Calculated properties

| formula | symmetry | case | functional | remark | formation energy from the elements [eV atom⁻¹] |
|---|---|---|---|---|---|
| Hf2Sn2PtSe10 | Cm, #8 | isolated sheet, number of layers: 1 | rev-vdW-DF2 | doubtful: it includes the strain energy of another functional's geometry | -0.6 |
| Zr3CuAl3Si2 | P-62m, #189 | - | PET-MAD-S 1.6 (machine-learned potential) | - | -0.7 |